Simulation summary

The reaction C4H11O3Si* + H2O → Si(nBu)(OH)3 + OH* at a full inhibitor layer of butyltrihydroxysilane (bound by Si(nBu)(OH)3 + OH* → SiC4H11O3* + H2O; 4.2 per nm²) on amorphous HfO2 with 6.7 OH/nm² (surface cell area 1.19 nm², p = 10 Pa) was studied in transition-state theory on HSE06-D3(BJ)//r2SCAN+rVV10 (remark: r2SCAN+rVV10 missed its lab check on layers' densities and losses; a higher saddle may lie on the way; a lower path may exist; one patch of a glass that a learned potential made; the reference surface relaxed to a lower form), where its Arrhenius E_a of the reaction from the adsorbed state at 250 °C equals 1.03 eV, its log10(k/s⁻¹) from the adsorbed state at 250 °C equals 2.4, its log10 of the rate constant of the reverse reaction in s⁻¹ at 250 °C equals 8.9 and its log10 of the reaction probability per surface collision at 250 °C equals -7.8.